Computed values

An ordered monolayer of the phosphonic acid C11H26NO3P (R-PO(OH)2 → RPO3H* + ½ H2, R = 11-aminoundecyl) on bare TiN(100) (4.48 molecules per nm², 2 per cell) was studied in optB88-vdW on rev-vdW-DF2 geometries (remark: not checked against measurements), where its per-molecule reaction energy ΔEr (from the uncoated surface and gaseous reactant, ΔEr < 0 favorable) equals -4.66 eV.

An ordered monolayer of the amine C6H7N (R-NH2 → RNH2*, R = phenyl) on bare Ti(0001) surface (4.49 × 10¹⁴ molecules/cm², 2 per cell) was studied in BEEF-vdW on rev-vdW-DF2 geometries (remark: not checked against measurements; r2SCAN+rVV10's magnetism here may be an artefact; not every molecule is bonded to the surface; a ring has leant over, and binds through its carbons; without spin, though the layer may be magnetic), where its per-molecule reaction energy ΔEr (from the uncoated surface and gaseous reactant, ΔEr < 0 favorable) equals -1.53 eV.

Within r2SCAN+rVV10 on rev-vdW-DF2 geometries, an ordered monolayer of the carboxylic acid C13H10O2 (R-COOH → RCOO* + H*, R = biphenyl-4-yl, H* on a surface anion) on uncoated wurtzite-phase ZnO (10-10) (2.39 × 10¹⁴ molecules/cm², 2 per cell) (remark: not checked against measurements) is found to have a per-molecule reaction energy ΔEr (from the uncoated surface and gaseous reactant, ΔEr < 0 favorable) of -3.19 eV.

An ordered monolayer of the phosphonic acid C4H11O3P (R-PO(OH)2 → RPO3H* + ½ H2, R = butyl) on bare Pt(111) surface (4.28 × 10¹⁴ molecules/cm², 2 per cell) was studied in optB88-vdW on rev-vdW-DF2 geometries (remark: not checked against measurements), where its per-molecule reaction energy ΔEr (from the uncoated surface and gaseous reactant, ΔEr < 0 favorable) equals -1.28 eV.

An ordered monolayer of the thiol C18H38S (R-SH → RS* + ½ H2, R = octadecyl) on bare Cu(110) surface (4.46 × 10¹⁴ molecules/cm², 2 per cell) was studied in rev-vdW-DF2 (remark: not checked against measurements; without the metal adatoms that real thiolates bind; a thicker slab binds a little more weakly), where its per-molecule reaction energy ΔEr (from the uncoated surface and gaseous reactant, ΔEr < 0 favorable) equals -2.93 eV and its area-normalised energy of reaction between the uncoated substrate and the vapour (negative when exothermic) equals -13.1 eV/nm².

An ordered monolayer of the phosphonic acid C12H24F3O3P (R-PO(OH)2 → RPO3H* + ½ H2, R = 12,12,12-trifluorododecyl) on bare Au(111) (4.58 molecules per nm², 1 per cell) was studied in rev-vdW-DF2 (remark: not checked against measurements; without the herringbone reconstruction), where its per-molecule reaction energy ΔEr (from the uncoated surface and gaseous reactant, ΔEr < 0 favorable) equals -1.42 eV, its area-normalised energy of reaction between the uncoated substrate and the vapour (negative when exothermic) equals -6.5 eV/nm² and its surface work function prior to functionalisation equals 5.44 eV.

An ordered monolayer of the phosphonic acid C6H7O3P (R-PO(OH)2 → RPO3H* + ½ H2, R = phenyl) on bare WC(0001), ending in W (4.55 × 10¹⁴ molecules/cm², 2 per cell) was studied in rev-vdW-DF2 (remark: not checked against measurements), where its per-molecule reaction energy ΔEr (from the uncoated surface and gaseous reactant, ΔEr < 0 favorable) equals -3.35 eV, its area-normalised energy of reaction between the uncoated substrate and the vapour (negative when exothermic) equals -15.2 eV/nm² and its surface work function prior to functionalisation equals 5.12 eV.

Within optB88-vdW on rev-vdW-DF2 geometries, an ordered monolayer of the amine C18H39N (R-NH2 → RNH2*, R = octadecyl) on clean rutile TiO2(110) slab (3.49 × 10¹⁴ molecules/cm², 2 per cell) (remark: not checked against measurements; sensitive to the slab's thickness) is found to have a per-molecule reaction energy ΔEr (from the uncoated surface and gaseous reactant, ΔEr < 0 favorable) of -3.35 eV.

An ordered monolayer of the thiol C11H24OS (R-SH → RS* + ½ H2, R = 11-hydroxyundecyl) on bare Al(111) surface (4.15 × 10¹⁴ molecules/cm², 2 per cell) was studied in r2SCAN+rVV10 on rev-vdW-DF2 geometries (remark: not checked against measurements; a thicker slab binds a little more weakly), where its per-molecule reaction energy ΔEr (from the uncoated surface and gaseous reactant, ΔEr < 0 favorable) equals -2.09 eV.

Within rev-vdW-DF2, an ordered monolayer of the carboxylic acid C12H25NO2 (R-COOH → RCOO* + ½ H2, R = 11-aminoundecyl) on bare Ru(0001) (4.54 molecules per nm², 2 per cell) (remark: not checked against measurements) is found to have a per-molecule reaction energy ΔEr (from the uncoated surface and gaseous reactant, ΔEr < 0 favorable) of -2.26 eV, an area-normalised energy of reaction between the uncoated substrate and the vapour (negative when exothermic) of -10.2 eV/nm² and a surface work function prior to functionalisation of 5.34 eV.

Within r2SCAN+rVV10 on rev-vdW-DF2 geometries, an ordered monolayer of the phosphonic acid C6H7O3P (R-PO(OH)2 → RPO3H* + ½ H2, R = phenyl) on bare Rh(111) (3.22 molecules per nm², 1 per cell) (remark: not checked against measurements) is found to have a per-molecule reaction energy ΔEr (from the uncoated surface and gaseous reactant, ΔEr < 0 favorable) of -2.04 eV and a surface work function prior to functionalisation of 5.25 eV.

An ordered monolayer of the amine C4H11N (R-NH2 → RNH2*, R = butyl) on bare β-Ga2O3(010) (4.37 molecules per nm², 3 per cell) was studied in r2SCAN+rVV10 on rev-vdW-DF2 geometries (remark: not checked against measurements; the uncoated surface has a lower, rebuilt form; includes a rearrangement of the surface), where its per-molecule reaction energy ΔEr (from the uncoated surface and gaseous reactant, ΔEr < 0 favorable) equals -2.00 eV.

Within r2SCAN+rVV10 on rev-vdW-DF2 geometries, an ordered monolayer of the carboxylic acid C7H6O2 (R-COOH → RCOO* + ½ H2, R = phenyl) on adsorbate-free NiAl(110) (4.33 × 10¹⁴ molecules/cm², 2 per cell) (remark: not checked against measurements) is found to have a per-molecule reaction energy ΔEr (from the uncoated surface and gaseous reactant, ΔEr < 0 favorable) of -1.92 eV and a surface work function prior to functionalisation of 4.86 eV.

Within optB88-vdW on rev-vdW-DF2 geometries, an ordered monolayer of the sulfonic acid C12H26O3S (R-SO3H → RSO3* + H*, R = dodecyl, H* on a surface anion) on bare RuO2(110) (2.55 molecules per nm², 1 per cell) (remark: not checked against measurements; r2SCAN+rVV10's magnetism here may be an artefact; without spin, though the layer may be magnetic) is found to have a per-molecule reaction energy ΔEr (from the uncoated surface and gaseous reactant, ΔEr < 0 favorable) of -4.49 eV.

Within BEEF-vdW on rev-vdW-DF2 geometries, an ordered monolayer of the phosphonic acid C10H6F17O3P (R-PO(OH)2 → RPO3H* + ½ H2, R = 1H,1H,2H,2H-perfluorodecyl) on pristine Ta-terminated θ-TaN (0001) surface (3.36 × 10¹⁴ molecules/cm², 1 per cell) (remark: not checked against measurements; the uncoated surface has a lower, rebuilt form; a packing that reacted further is lower, so the layer may not last) is found to have a per-molecule reaction energy ΔEr (from the uncoated surface and gaseous reactant, ΔEr < 0 favorable) of -3.20 eV.

Within rev-vdW-DF2, an ordered monolayer of the carboxylic acid C12H22O2 (R-COOH → RCOO* + H*, R = undec-10-enyl, H* on a surface anion) on bare monoclinic WO3(001) (3.69 molecules per nm², 2 per cell) (remark: not checked against measurements; protons moved, so the layer isn't quite the equation's product) is found to have a per-molecule reaction energy ΔEr (from the uncoated surface and gaseous reactant, ΔEr < 0 favorable) of -2.05 eV and an area-normalised energy of reaction between the uncoated substrate and the vapour (negative when exothermic) of -7.6 eV/nm².

Within r2SCAN+rVV10 on rev-vdW-DF2 geometries, an ordered monolayer of the thiol C12H23F3S (R-SH → RS* + H*, R = 12,12,12-trifluorododecyl, H* on a surface anion) on clean rutile SnO2(110) slab (2.33 × 10¹⁴ molecules/cm², 1 per cell) (remark: not checked against measurements; sensitive to the slab's thickness) is found to have a per-molecule reaction energy ΔEr (from the uncoated surface and gaseous reactant, ΔEr < 0 favorable) of -3.19 eV.